DFT results

At the HSE06+D3(BJ) level, an O monovacancy near the interface of SnO(001) capped with amorphous Al2O3 (7.6 Å into the SnO from interface 2, at a site bonded to 4 Sn) (remark: one site in one model; one charge is only metastable; this method missed its lab check) shows a +1/0 trap level above the SnO valence band edge of -0.06 eV, an energy from the +1/0 defect transition level up to the SnO CBM of 0.31 eV, a thermodynamic transition level ε(+1/0) relative to the valence band maximum of amorphous Al2O3 of 3.12 eV and a thermodynamic transition level (+1/0), energy below the conduction band minimum of amorphous Al2O3 of 2.32 eV.